We ran HSE06 ΔSCF on r²SCAN geometries on an O atom (neighbours In at 2.07 Å (which has 5 O), In at 2.18 Å (4 O), In at 2.25 Å (5 O), In at 2.44 Å (6 O); 3.7 Å from the defect) at interstitial H (charge -1; as H on metal; nearest metals In at 1.7 Å, Zn at 3.2 Å, Ga at 3.4 Å, Ga at 3.7 Å and Zn at 3.8 Å) in low-density non-crystalline InGaZnO4 (mass density 4.75 g/cm³) (remark: not checked against measurements; a learned potential made the glass; usually not the lowest form at this charge; without the cell's charged background, about 0.2 eV higher per unit of positive charge) and found that its O 1s core-level binding energy shift relative to the O average in the defect-free film is -0.54 eV.